Simulation summary

Hf(NEtMe)4 adsorbed on bare β-Ga2O3(010), non-dissociative adsorption, θ = 0.49 nm⁻² by ωB97M-V//r2SCAN+rVV10 (remark: not checked against measurements; partly dissociated, with a bond stretched by over 18%; the surface is metastable, as it has a lower form; a bond of the surface opens) -> binding energy to the surface (negative if bound) -5.57 eV
HfCl4 adsorbed on amorphous SiO2 with 4.1 F per nm², coverage 0.69 per nm², intact by RPBE-D3//r2SCAN+rVV10 (remark: not checked against measurements; one small patch, and a learned potential made the glass; the surface is metastable, as it has a lower form) -> binding energy to the surface (negative if bound) -0.45 eV
CH$_3$ on the bare (001) surface of TiSi$_2$ in the C54 structure, non-dissociative adsorption, θ = 0.64 nm⁻² by r2SCAN+rVV10 (remark: not checked against measurements; the thin slab distorts; the surface is metastable, as it has a lower form) -> binding energy to the surface (negative if bound) -2.20 eV
octafluorocyclobutane adsorbed on Si(100)-(2×1), with one F on each dimer atom, non-dissociative adsorption, θ = 0.85 nm⁻² by r2SCAN+rVV10 (remark: not checked against measurements) -> binding energy to the surface (negative if bound) -0.41 eV
SiH$_4$ on amorphous Si$_3$N$_4$ with fluorine at 4.3 per nm² and NH at 4.3 per nm², non-dissociative adsorption, θ = 0.86 nm⁻² by CCSD(T)-corrected RPA+rSE//r2SCAN+rVV10 (remark: not checked against measurements; one small patch, and a learned potential made the glass; the surface is metastable, as it has a lower form) -> binding energy to the surface (negative if bound) -0.24 eV
atomic O adsorbed on hydroxylated tetragonal SrTiO3(001), SrO-ended, with 3.3 OH that bridge two Sr and 3.3 lattice OH per nm², 0.83/nm² coverage by ωB97M-V//r2SCAN+rVV10 (remark: not checked against measurements; the real surface's reconstruction is left out; the surface is metastable, as it has a lower form; a bond of the surface opens) -> binding energy to the surface (negative if bound) -2.46 eV, adsorption energy E$_{ads}$, with ½ E(O$_2$) as the adsorbate reference 0.21 eV
Si2H6 adsorbed on Si-terminated CoSi2(111) by RPBE//rev-vdW-DF2 (remark: the same calculation in rev-vdW-DF2 missed its lab check; an adsorbed state has a lower form, perhaps behind a barrier) -> ΔE$_{ads}$ (negative for stable adsorption) 0.19 eV, formation energy with SiH$_4$(g) and H$_2$(g) as reference states 0.31 eV
HF adsorbed on Ru(0001) with an O precoverage of 9.8 nm⁻², lateral cell area: 1.02 nm² by r2SCAN+rVV10//rev-vdW-DF2 (remark: the same calculation in rev-vdW-DF2 missed its lab check on clean surfaces) -> ΔE$_{ads}$ (negative for stable adsorption) -0.69 eV
adsorbed AlCl3 on clean Pnma NiSi(010), with b the shortest cell edge, adsorbed as the whole molecule, 0.89 per square nanometre by vdW-DF2 (remark: not checked against measurements; the thin slab distorts; counts from the monomer, though the vapour can be largely dimers; the surface is metastable, as it has a lower form) -> binding energy to the surface (negative if bound) -1.19 eV
CH$_3$I adsorbate on Si-terminated RhSi(011) with the MnP structure (lattice axes b < a < c) by r2SCAN+rVV10//rev-vdW-DF2 (remark: the same calculation in rev-vdW-DF2 missed its lab check) -> ΔE$_{ads}$ (negative for stable adsorption) -0.74 eV, E$_{form}$ (ref. CH$_4$(g), HI(g), H$_2$(g)) -0.01 eV
AlCpCl2 adsorbed on Al-terminated Al3Ta(110) by rev-vdW-DF2 (remark: this method missed its lab check) -> ΔE$_{ads}$ (negative for stable adsorption) -2.46 eV, formation energy relative to Al(s), CH$_4$(g), HCl(g) and H$_2$(g) 1.20 eV
C$_2$H$_2$ on (110)-oriented tetragonal MoSi$_2$ with a mixed Mo/Si terminating layer by r2SCAN+rVV10//rev-vdW-DF2 (remark: the same calculation in rev-vdW-DF2 missed its lab check) -> ΔE$_{ads}$ (negative for stable adsorption) -3.34 eV, formation energy with CH$_4$(g) and H$_2$(g) as reference states 1.57 eV